Within DFT-LDA, a neutral Mn vacancy in a sheet of MnS2 (36-atom cell) is found to have a work function Φ of 6.26 eV.
An ultrathin sheet of CuO2 in R-3m, no. 166 (1L nanosheet) was studied in r²SCAN+D3(BJ), where its average nearest-neighbour interatomic distance equals 1.911 Å, its thickness d from the bottommost to the topmost atom equals 1.860 Å and its lattice parameter a equals 2.892 Å.